Computed values

Calculations on Y4ON3 (Pm-3m, No. 221) with DFT (r2SCAN) yield an interband contribution to ε_2 at 3 eV of 2.4 and an interband contribution to ε_2 at 5 eV of 3.4.
With DFT (r2SCAN), we obtain for La2PtAl6 (P-3m1, No. 164) an interband contribution to ε_2 at 0.5 eV of 81, an interband contribution to ε_2 at 0.75 eV of 50, an interband contribution to ε_2 at 1 eV of 33, an interband contribution to ε_2 at 1.25 eV of 30, an interband contribution to ε_2 at 1.5 eV of 29 and an interband contribution to ε_2 at 2 eV of 23.
Calculations on ScPd8Sb2 (C2/m, No. 12) with DFT (r2SCAN) yield an interband contribution to ε_2 at 0.5 eV of 84, an interband contribution to ε_2 at 0.75 eV of 65, an interband contribution to ε_2 at 1 eV of 38, an interband contribution to ε_2 at 1.25 eV of 27, an interband contribution to ε_2 at 1.5 eV of 23 and an interband contribution to ε_2 at 2 eV of 19.
Calculations on MoNiP2 (P63/mmc, No. 194) with DFT (r2SCAN) yield an interband contribution to ε_2 at 3 eV of 16 and an interband contribution to ε_2 at 5 eV of 12.
Calculations on MgRhGe (Pnma, No. 62) with DFT (r2SCAN) yield an interband contribution to ε_2 at 0.5 eV of 46, an interband contribution to ε_2 at 0.75 eV of 23, an interband contribution to ε_2 at 1 eV of 17, an interband contribution to ε_2 at 1.25 eV of 25, an interband contribution to ε_2 at 1.5 eV of 30 and an interband contribution to ε_2 at 2 eV of 16.
With DFT (r2SCAN), we obtain for Y3Mg2Pd3In (Amm2) an interband contribution to ε_2 at 3 eV of 8.4 and an interband contribution to ε_2 at 5 eV of 5.9.
With DFT (r2SCAN), we obtain for Mg4NiGa (I4/mcm, No. 140) an interband contribution to ε_2 at 3 eV of 11 and an interband contribution to ε_2 at 5 eV of 2.8.
Calculations on WRuB (C2/m, No. 12) with DFT (r2SCAN) yield an interband contribution to ε_2 at 3 eV of 25 and an interband contribution to ε_2 at 5 eV of 15.
With DFT (r2SCAN), we obtain for SrAuZn3 (I4mm, No. 107) an interband contribution to ε_2 at 3 eV of 5.2 and an interband contribution to ε_2 at 5 eV of 4.5.
With DFT (r2SCAN), we obtain for Mg3ZrPd4 (P4/mmm, No. 123) an interband contribution to ε_2 at 0.5 eV of 118, an interband contribution to ε_2 at 0.75 eV of 55, an interband contribution to ε_2 at 1 eV of 30, an interband contribution to ε_2 at 1.25 eV of 21, an interband contribution to ε_2 at 1.5 eV of 14 and an interband contribution to ε_2 at 2 eV of 10.
Calculations on HfZr6Zn5 (Immm) with DFT (r2SCAN) yield an interband contribution to ε_2 at 3 eV of 15 and an interband contribution to ε_2 at 5 eV of 7.5.
With DFT (r2SCAN), we obtain for La2AgAl (P4/mmm, No. 123) an interband contribution to ε_2 at 0.5 eV of 33, an interband contribution to ε_2 at 0.75 eV of 34, an interband contribution to ε_2 at 1 eV of 33, an interband contribution to ε_2 at 1.25 eV of 37, an interband contribution to ε_2 at 1.5 eV of 32 and an interband contribution to ε_2 at 2 eV of 22.
Calculations on Cu7ZnAl4 (P-1, No. 2) with DFT (r2SCAN) yield an interband contribution to ε_2 at 0.5 eV of 73, an interband contribution to ε_2 at 0.75 eV of 33, an interband contribution to ε_2 at 1 eV of 16, an interband contribution to ε_2 at 1.25 eV of 15, an interband contribution to ε_2 at 1.5 eV of 21 and an interband contribution to ε_2 at 2 eV of 23.
With DFT (r2SCAN), we obtain for La12Ni6Si (Im-3, No. 204) an interband contribution to ε_2 at 3 eV of 13 and an interband contribution to ε_2 at 5 eV of 5.8.
With DFT (r2SCAN), we obtain for Zr2TeSe2 (C2/c, No. 15) an interband contribution to ε_2 at 3 eV of 11 and an interband contribution to ε_2 at 5 eV of 7.3.
With DFT (r2SCAN), we obtain for rock-salt PaN an interband contribution to ε_2 at 3 eV of 5.0 and an interband contribution to ε_2 at 5 eV of 10.
Calculations on Hf3NiAl2N (Fd-3m, No. 227) with DFT (r2SCAN) yield an interband contribution to ε_2 at 0.5 eV of 47, an interband contribution to ε_2 at 0.75 eV of 41, an interband contribution to ε_2 at 1 eV of 46, an interband contribution to ε_2 at 1.25 eV of 38, an interband contribution to ε_2 at 1.5 eV of 26 and an interband contribution to ε_2 at 2 eV of 18.
Calculations on Sc4RuPt3 (I4/mmm, No. 139) with DFT (r2SCAN) yield an interband contribution to ε_2 at 3 eV of 7.9 and an interband contribution to ε_2 at 5 eV of 14.
With DFT (r2SCAN), we obtain for Y3Zn (Immm, No. 71) an interband contribution to ε_2 at 3 eV of 11 and an interband contribution to ε_2 at 5 eV of 5.3.
With DFT (r2SCAN), we obtain for Y3RuIr2 (P-3m1, No. 164) an interband contribution to ε_2 at 3 eV of 8.0 and an interband contribution to ε_2 at 5 eV of 12.
Calculations on Ag3Zn5 (Cmmm, No. 65) with DFT (r2SCAN) yield an interband contribution to ε_2 at 0.5 eV of 43, an interband contribution to ε_2 at 0.75 eV of 18, an interband contribution to ε_2 at 1 eV of 14, an interband contribution to ε_2 at 1.25 eV of 20, an interband contribution to ε_2 at 1.5 eV of 20 and an interband contribution to ε_2 at 2 eV of 16.
With DFT (r2SCAN), we obtain for AgNbS2 (P63/mmc, No. 194) an interband contribution to ε_2 at 3 eV of 8.4 and an interband contribution to ε_2 at 5 eV of 14.
With DFT (r2SCAN), we obtain for Nb2V3Ge (P63/mmc, No. 194) an interband contribution to ε_2 at 3 eV of 17 and an interband contribution to ε_2 at 5 eV of 12.
With DFT (r2SCAN), we obtain for Mg2RhGa (P63/mmc, No. 194) an interband contribution to ε_2 at 3 eV of 6.8 and an interband contribution to ε_2 at 5 eV of 5.6.
Calculations on Nb2VRu5B2 (P4/mbm, No. 127) with DFT (r2SCAN) yield an interband contribution to ε_2 at 3 eV of 35 and an interband contribution to ε_2 at 5 eV of 15.
Calculations on MgRh3B (P63/mmc, No. 194) with DFT (r2SCAN) yield an interband contribution to ε_2 at 0.5 eV of 69, an interband contribution to ε_2 at 0.75 eV of 53, an interband contribution to ε_2 at 1 eV of 39, an interband contribution to ε_2 at 1.25 eV of 33, an interband contribution to ε_2 at 1.5 eV of 22 and an interband contribution to ε_2 at 2 eV of 31.
With DFT (r2SCAN), we obtain for shandite Ni3Pb2S2 an interband contribution to ε_2 at 0.5 eV of 64, an interband contribution to ε_2 at 0.75 eV of 37, an interband contribution to ε_2 at 1 eV of 26, an interband contribution to ε_2 at 1.25 eV of 23, an interband contribution to ε_2 at 1.5 eV of 20 and an interband contribution to ε_2 at 2 eV of 17.
With DFT (r2SCAN), we obtain for LaMgMnGe2 (I-4m2) an interband contribution to ε_2 at 3 eV of 13 and an interband contribution to ε_2 at 5 eV of 9.5.
Calculations on PtZn2Ga (C2/m) with DFT (r2SCAN) yield an interband contribution to ε_2 at 3 eV of 18 and an interband contribution to ε_2 at 5 eV of 7.3.
Calculations on ordered Mg0.625Zn0.375 (P63/mcm, No. 193) with DFT (r2SCAN) yield an interband contribution to ε_2 at 3 eV of 4.3 and an interband contribution to ε_2 at 5 eV of 1.2.
With DFT (r2SCAN), we obtain for ordered LaNiGe0.5Si0.5 (P4mm, No. 99) an interband contribution to ε_2 at 0.5 eV of 29, an interband contribution to ε_2 at 0.75 eV of 25, an interband contribution to ε_2 at 1 eV of 27, an interband contribution to ε_2 at 1.25 eV of 23, an interband contribution to ε_2 at 1.5 eV of 18 and an interband contribution to ε_2 at 2 eV of 16.
Calculations on La2AgIn (P4/mmm) with DFT (r2SCAN) yield an interband contribution to ε_2 at 3 eV of 8.9 and an interband contribution to ε_2 at 5 eV of 5.3.